{"formula": "Mg₆PdPt₂", "sg": "P-3m1", "xc": "r2SCAN", "PDOS(EF) of palladium 4d orbitals per eV per atom of Pd": 0.16, "PDOS(EF) of platinum 5d orbitals per eV per atom of Pt": 0.20}